| formula | space group | functional | refractive index for 589 nm light polarised parallel to the a-axis | refractive index n along [010] at λ = 589 nm | RI at 589 nm (along c) |
|---|---|---|---|---|---|
| Bi6FeO18Ti4 | Fmm2 | r2SCAN+U shifted to the HSE06 gap | 2.58 | 2.58 | 2.46 |